First-principles data

cubic NbMnCo$_{2}$ (space group Fm-3m, no. 225) was studied in the RPA on formation and cohesion (on r2SCAN's orbitals), where its E$_{coh}$ (RPA) equals 4.57 eV per atom.

Within r2SCAN, Mg2Ta2W4Ru3 (space group I4/mmm) is found to have a magnetic moment per atom of 0.00 Bohr magnetons per atom.

orthorhombic ZnBe$_{2}$S$_{3}$ (space group Cmc2$_{1}$, no. 36) was studied in HSE06, where its calculated E$_{g}$ (direct) equals 4.93 eV.

Within r2SCAN, monoclinic BaMg(PO$_{4}$)F (space group P2$_{1}$/c, no. 14) is found to have a compression modulus of 57 GPa.

trigonal LaHfTaO$_{6}$ (space group P312, no. 149) was studied in r2SCAN, where its magnetic moment per atom equals 0.00 Bohr magnetons per atom.

orthorhombic ZrTa$_{2}$C (space group Cmmm, no. 65) was studied in r2SCAN, where its shear modulus μ equals 57 GPa and its E-modulus equals 156 GPa.

Within HSE06, cubic Li$_{3}$NbO$_{4}$ (space group I-43m, no. 217) is found to have a formation enthalpy of -2.50 eV per atom.

Within r2SCAN, hexagonal Hf$_{3}$ZrTi$_{5}$ (space group P-62m, no. 189) is found to have a largest site-resolved magnetic moment of 0.63 μB, a net magnetization of 0.01 T, an abs((N_↑ − N_↓)/(N_↑ + N_↓)) at E$_{F}$ of 2 % and an E(lowest non-FM order) − E(FM) of -9 meV per magnetic atom.

The (001) facet of tetragonal BaLaPd$_{4}$GeSi$_{3}$ (space group P4/nmm, no. 129) was studied in r2SCAN, where its surface energy equals 0.80 J m-2.

Within HSE06, triclinic NH$_{4}$Tl$_{3}$Ge$_{4}$Cl$_{12}$ (space group P1, no. 1) is found to have a calculated E$_{g}$ (direct) of 3.55 eV.

L12 LaPd$_{3}$ was studied in r2SCAN, where its compression modulus equals 119 GPa.

Hf4Nb8TlSi12Sb8Te4 (space group Cmmm) was studied in r2SCAN+rVV10, where its calculated energy gap equals 0.00 eV.

rhombohedral MgMo$_{6}$Cl$_{14}$ (space group R-3, no. 148) was studied in HSE06, where its calculated energy gap equals 4.00 eV.

Within HSEsol, MgZnO2 (space group Pmc21) is found to have a volume of 11.6 A^3/atom.

The (001) facet of tetragonal CsSrRu$_{4}$As$_{4}$ (space group P4/mmm, no. 123) (another cut) was studied in PBEsol, where its surface energy equals 0.51 J m-2.

tetragonal AgMgBeAlTe$_{4}$ (space group I-4, no. 82) was studied in HSE06, where its calculated energy gap equals 2.71 eV.